First-principles data

According to LDA, a two-dimensional (2D) nanosheet of SrBiTe2F has an electron affinity of 4.66 eV. At the PBE level, half-Heusler TaFeSb (-3% strain applied along the [110] axis) shows a volume per atom of 17.4 A^3/atom.